Simulation summary

TaSnS₂Se₂ (space group Pm, monoclinic), As dopant on a S site (next to 2 Sn and 1 Ta), 1 in 8
functional: optB88-vdW
remark: doubtful: it includes the strain energy of another functional's geometry
substitution energy: 1.5 eV

LiSi₂N₃ (space group Cmc2₁, orthorhombic), Ga dopant on a Si site, 1 in 12
functional: PBE
substitution energy: 3.8 eV

AlCu (space group R-3m), Sn substituting for Al, 1 in 16
functional: PBE
substitution energy: 1.0 eV

HfSSe, Cl dopant on a Se site (site 1 of 3) in a sheet, 1 in 9
functional: PET-OMAD-S (machine-learned potential)
substitution energy: -0.8 eV

Heusler LiAg₂Sn, In dopant on a Sn site, 1 in 8
functional: PBE
remark: doubtful: it includes the strain energy of another functional's geometry
substitution energy: 0.0 eV

ordered Na₀.₅Li₀.₅BaH₃ (space group Fm-3m, cubic), Pb dopant on a Na site, 1 in 4
functional: revPBE
substitution energy: 3.4 eV

δ-Pd₂Al₃, Pt dopant on a Pd site, 1 in 12
functional: MS2
remark: doubtful: it includes the strain energy of another functional's geometry
substitution energy: -0.5 eV

Cu2WP2Cl2, Ta substituting for W in a sheet, 1 in 4
functional: PET-OMat-S (machine-learned potential)
substitution energy: -1.1 eV

ordered Ga₀.₇₅Al₀.₂₅P₀.₅As₀.₅ (space group P1, triclinic), Zn dopant on an Al site, 1 in 4
functional: r2SCAN
substitution energy: 1.3 eV

WVS2Se2 (space group P3m1), N substituting for S (next to 3 W), 1 in 8
functional: r2SCAN+D3(BJ)
substitution energy: 1.6 eV

ordered Ge₀.₅Si₀.₅O₂ (space group Cmmm, orthorhombic), Cl dopant on an O site (next to 2 Ge and 1 Si), 1 in 16
functional: LDA
remark: doubtful: it includes the strain energy of another functional's geometry
substitution energy: 7.2 eV

ordered Zr₀.₅Ti₀.₅N (space group P4/mmm, tetragonal), B dopant on a N site (next to 2 Ti and 4 Zr), 1 in 16
functional: MACE-MPA-0 (machine-learned potential)
substitution energy: 2.1 eV

GeSi₁₁ (space group P1, triclinic), As dopant on a Si site (site 4 of 6), 1 in 33
functional: PET-MAD-S 1.6 (machine-learned potential)
substitution energy: 0.1 eV

α-Si3N4 (space group P31c), Ga substituting for Si (site 2 of 2), 1 in 12
functional: LDA
substitution energy: 3.7 eV

SnSiGe2 (space group R3m), In substituting for Sn, 1 in 7
functional: r2SCAN
remark: doubtful: it includes the strain energy of another functional's geometry
substitution energy: 0.3 eV

zinc-blende GaSb (space group F-43m), Ge substituting for Ga, 1 in 16
functional: r2SCAN+rVV10
remark: doubtful: it includes the strain energy of another functional's geometry
substitution energy: 1.3 eV

fcc ruthenium, Pt at a substitutional site, 1 in 27
functional: r2SCAN
substitution energy: -0.4 eV

Li2TaNbO6 (space group R3), Zr substituting for Ta, 1 in 4
functional: PBEsol
substitution energy: 1.5 eV

Ta₂Nb₂C₃ (space group R3m, rhombohedral), Mo dopant on a Nb site (3-fold site), 1 in 8
functional: WC
remark: doubtful: it includes the strain energy of another functional's geometry
substitution energy: 0.8 eV

RbLiO (space group P6₃/mmc, hexagonal), Ni dopant on a Li site, 1 in 8
functional: SCAN
remark: doubtful: it includes the strain energy of another functional's geometry
substitution energy: 2.8 eV

InGa₂N₃ (space group P3m1, trigonal), Mn dopant on a Ga site (site 1 of 4), 1 in 12
functional: PBEsol
substitution energy: 1.7 eV

HfTaNb₂C₄ (space group P4/mmm, tetragonal), Ti dopant on a Ta site, 1 in 4
functional: PBEsol
substitution energy: -0.6 eV

ordered In₀.₅Ga₀.₅Se₀.₇₅Te₀.₂₅ (space group P3m1, trigonal), Sb dopant on a Te site, 1 in 4
functional: PET-OMat-S+D3(BJ) (machine-learned potential)
substitution energy: 1.1 eV

Al₃Sb₂As (space group P3m1, trigonal), Ge dopant on an Al site (next to 1 As and 3 Sb), 1 in 12
functional: r2SCAN+rVV10
remark: doubtful: it includes the strain energy of another functional's geometry
substitution energy: 1.5 eV

NbWCN (space group P3m1, trigonal), Hf dopant on a W site, 1 in 9
functional: PBE
remark: doubtful
substitution energy: -2.1 eV

IrPt3Si4 (space group Pm), Sb substituting for Si (site 4 of 4), 1 in 16
functional: PBEsol
remark: doubtful: it includes the strain energy of another functional's geometry
substitution energy: 1.9 eV

MgCdZn₄O₆ (space group P3m1, trigonal), In dopant on a Zn site (site 4 of 4), 1 in 12
functional: LAK
remark: doubtful: it includes the strain energy of another functional's geometry
substitution energy: 0.6 eV

AuSb2 (space group Pa-3), As substituting for Sb, 1 in 16
functional: PBEsol
substitution energy: 0.2 eV

NaCdSb (space group Pnma, orthorhombic), In dopant on a Cd site, 1 in 8
functional: MACE-MPA-0+D3(BJ) (machine-learned potential)
substitution energy: 0.2 eV

ordered Mg₀.₂₅Zn₀.₇₅O (space group P3m1, trigonal), In dopant on a Zn site (site 2 of 3), 1 in 12
functional: PBE
remark: doubtful: it includes the strain energy of another functional's geometry
substitution energy: 0.8 eV

Si₂CGe (space group P3m1, trigonal), P dopant on a C site, 1 in 9
functional: MACE-MPA-0 (machine-learned potential)
substitution energy: -0.6 eV

RbTlO (space group P4/nmm, tetragonal), P dopant on an O site, 1 in 8
functional: PBEsol
substitution energy: 3.3 eV